First-principles data

LaRh2Al9 (I41/amd) / DFT-r2SCAN / resistivity–mean free path product along the worst axis: 46.6 ×10⁻¹⁶ Ω m²